PBEsol gives tetragonal IrRh (I41/amd) a density of states within about 0.2 eV of the Fermi energy of 1.023 states/eV per atom, a Fermi-surface average of vF of 5.274 10⁵ m/s, a free-carrier plasma energy averaged over all directions of 8.736 eV, an ωp (basal plane) of 9.072 eV, a c-axis Drude plasma frequency of 8.022 eV and an orientationally averaged ρλ figure of merit of 4.194 10⁻¹⁶ Ω m².

r2SCAN predicts that tetragonal Ti2Ge (I4/mmm) has a density of states within about 0.2 eV of the Fermi energy of 0.605 states/eV per atom, a Fermi-surface average of vF of 2.351 10⁵ m/s, a free-carrier plasma energy averaged over all directions of 2.524 eV, an ωp (basal plane) of 2.165 eV, a c-axis Drude plasma frequency of 3.121 eV and an orientationally averaged ρλ figure of merit of 23.37 10⁻¹⁶ Ω m².